Simulation summary

A (101)-oriented surface of AgO [P4_2/mmc] (d_slab = 5.6 Å) was studied in DFT (PBE), where its work function equals 5.5 eV.

Li2MgZrO4 [I-4m2] was studied in MACE-MPA-0 (machine-learned potential), where its energy of formation equals -2.8 eV per atom.

The (10-10) surface of CrTaC2 [R-3m] (5.3 Å film) was studied in DFT (PBE), where its net moment equals 0.1 μB per atom.

The (010) surface of Mg4ZnO5 [Immm] (6.3 Å film) was studied in DFT (PBEsol), where its mean distance to the nearest neighbour equals 2.096 Å, its distance between the film's outermost nuclei equals 4.304 Å and its shortest distance between two atoms equals 2.069 Å.

Within PW91, ordered Cs0.5K0.5Ag2Cl2I0.5Br0.5 [Pm] is found to have a mean electron mass of 0.46 electron masses.

Within PET-OMAD-S (machine-learned potential), the (10-10) surface of 2H-SiC [P63mc] (13.3 Å film, hydrogen-capped) is found to have a surface energy relative to the bulk and H2 molecules of -0.016 J/m².

A 2D sheet of HgPSe3 [C2/c] (2-layer slab) was studied in r2SCAN+rVV10, where its electron affinity equals 4.5 eV.

Within revPBE, the (11-20) surface of wurtzite ZnS [P63mc] (7.7 Å film) is found to have an ionization potential of 6.1 eV. Experimentally, ZnS (phase not stated) has an ionisation energy of 7.5 eV (photothreshold).

Within DFT (PBE), the (11-20) surface of TaCo2Cu [P3m1] (8.0 Å film) is found to have a theoretical band gap of 0.0 eV.

Within DFT (PBE), the (010) surface of CoFe [P21/m] (10.0 Å film) is found to have a work function of 4.8 eV.

The (101) surface of Cd [I4/mmm] (13.9 Å film) was studied in DFT (PBEsol), where its work function equals 4.3 eV. Measurements on Cd (A3, P63/mmc) find a work function of 4.1 eV.

Within DFT (PBEsol), a neutral tin vacancy defect (Vac_Sn) in ordered Sn0.25Ge0.75 [Fmm2] (supercell size: 32 atoms) is found to have a density of states within about 0.4 eV of the Fermi level of 0.258 states/eV per atom.